When phosphorus on the selenium site (P_{Se}) in ZnSe (zinc selenide) (1×10²⁰ cm⁻³ of defects in the -1 charge state, neglecting phonon-carrier scattering) is calculated with HSE06 (partly with r2SCAN force constants) + T-matrix and Boltzmann transport (remark: the same calculation in r2SCAN missed its lab check on dopants that give free carriers; the defect's scattering is probably a little low), the phonon thermal conductivity degradation (T = 300 K) is 11 % and the additional thermal resistivity at 300 K is 7.3 m K/kW.
We ran PBEsol (partly with r2SCAN force constants) + T-matrix and Boltzmann transport on chromium on the aluminum site (Cr_{Al}) in AlN (aluminum nitride) (charge q = 0, 2S = 3, n_def = 1×10²⁰ cm⁻³, direction-averaged) (remark: the same calculation in r2SCAN missed its lab check; leaves out scattering by the defect's spin or reorientation; from a small supercell, whose images affect the defect strongly; the force constants are rough; sensitive to a small gap between the defect's levels) and found that its phonon thermal conductivity degradation (T = 300 K) is 62 % and its additional thermal resistivity at 300 K is 5.2 m K/kW.
We ran PBEsol (partly with r2SCAN force constants) + T-matrix and Boltzmann transport on copper on the carbon site (Cu_{C}) in 3C-SiC [No. 216] (defect conc. 1E20/cm³, zero charge, 3 unpaired e⁻) (remark: the same calculation in r2SCAN missed its lab check; leaves out scattering by the defect's spin or reorientation; may not be converged in the phonon mesh; from a small supercell, whose images affect the defect strongly) and found that its phonon thermal conductivity degradation (T = 300 K) is 61 % and its additional thermal resistivity at 300 K is 3.3 m K/kW.
We ran HSE06 (partly with r2SCAN force constants) + T-matrix and Boltzmann transport on boron on the hafnium site (B_{Hf}) in monoclinic HfO₂ (1E20 defects/cm3 of charge +3, B shifted off its lattice site (interstitial-like, adjacent vacancy), no phonon scattering by carriers, direction-averaged) (remark: the same calculation in r2SCAN missed its lab check on dopants that give free carriers; the defect's scattering is probably a little low; the host's anharmonic force constants fit less well than usual) and found that its phonon thermal conductivity degradation (T = 300 K) is 31 % and its additional thermal resistivity at 300 K is 34 m K/kW.